First-principles data

orthorhombic Cu₃La₄Ru (Pmm2, No. 25) | PET-OMAD-S (machine-learned potential) (remark: doubtful: it relaxed to a cell whose proportions differ from the given one's by over 8%) | volume: 23 Å³/atom
tetragonal Al₅CoCu₃Ni(1 1 0) surface (P4mm, No. 99), 4.1 Å thick | DFT (r2SCAN) | net moment: 0.1 μB/atom
double perovskite Ba₂CaO₆Re(1 0 0) surface (I4/m, No. 87), 11.8 Å thick | hybrid DFT (HSE06) (remark: doubtful: it includes the strain energy of another functional's geometry) | surface energy: 0.9 J/m2
η-O₃U, W_U center, on 1 of 8 sublattice sites | DFT (PBEsol) | lattice constant a: 5.167 Å | lattice constant b: 5.482 Å | lattice constant c: 7.368 Å | change in volume per atom: -1.364 %
monoclinic Cu₂MgSSe₃Si(0 1 0) surface (Cm, No. 8), 7.9 Å thick | hybrid DFT (HSE06) | computed band gap: 2.7 eV
Cd3SSe2 (Cc) | MACE-MPA-0 (machine-learned potential) | energy of formation: -0.6 eV/atom
hexagonal AuRbTe(112̄0) surface (P6₃/mmc, No. 194), 4.7 Å thick | HSE12s (remark: doubtful: it includes the strain energy of another functional's geometry) | surface energy: 0.1 J/m2
monoclinic S₇Sc₅ (C2/m, No. 12), neutral V_S center (site 4 of 4), supercell of 36 atoms, under scandium-rich conditions | DFT (r2SCAN) | defect formation energy: 0.4 eV
Mg2Au9 (C2/m), (001) surface, 18.7 Å film | DFT (r2SCAN) | mean distance to the nearest neighbour: 2.830 Å | distance between the film's outermost nuclei: 17.82 Å | shortest distance between two atoms: 2.729 Å
Li2IrI6 (P-31m) | r²SCAN+D3(BJ) (remark: doubtful: the cells may be in different spin or electronic states, so their differences needn't come from the stated change) | density of states within about 0.4 eV of the Fermi level: 0.733 states/eV per atom
orthorhombic AsIn₂P (I2₁2₁2₁, No. 24) | r²SCAN0 | computed widest gap near the Fermi level: 1.787 eV | computed gap between filled and empty levels: 1.787 eV
trigonal Al₃Ga₂N₆Sc (P3m1, No. 156), neutral Ga_Al center (site 1 of 3), 36-atom supercell, elemental reference states | SevenNet-l3i5 (machine-learned potential) | defect formation energy: 1.9 eV
tetragonal Ti₄Zr(1 1 0) surface (I4/m, No. 87), 13.9 Å thick | hybrid DFT (HSE06) (remark: doubtful: it includes the strain energy of another functional's geometry) | surface energy: 2.0 J/m2
trigonal Al₂O₉Sr₃Zr (P3̄m1, No. 164), neutral V_Al center, 45-atom supercell, elemental reference states | r²SCAN+rVV10 | defect formation energy: 14.8 eV
BaMnPtO6 (P312), (11-20) surface, 10.2 Å film | BLYP (remark: doubtful: it includes the strain energy of another functional's geometry) | surface energy: 0.7 J/m2
tetragonal LaPSc (I4/mmm, No. 139) | DFT (PBEsol) | elastic constant C33: 121.1 GPa | elastic constant C44: 22.77 GPa | Poisson's ratio (Hill average): 0.322